Computed values

a learned potential (on structures that it relaxed and DFT didn't) predicts that Li6ZnCl8 [Fm-3m, No. 225] (ion: Li, by: vacancy, directions: 1) has a migration barrier for Li by vacancies along the easiest path, by a learned potential of 0.22 eV.

r²SCAN, quasi-harmonic to first order predicts that Ti3MoGa2 [P-3m1, No. 164] has a mean linear thermal expansion at 300 K by r2SCAN of 8.3 10⁻⁶/K, a mean linear thermal expansion from 300 to 1000 K by r2SCAN of 8.9 10⁻⁶/K, a mean Grüneisen parameter at 300 K by r2SCAN of 1.52 and a thermal pressure coefficient at 300 K by r2SCAN of 3.74 MPa/K.

r²SCAN+rVV10 predicts that the (11-1) surface plane of ordered AgInSe0.5S1.5 [C2, No. 5] has a surface energy of 0.54 J/m².

HSE06 predicts that BaSr5O6 [C2/m] has a calculated least direct gap of 4.44 eV.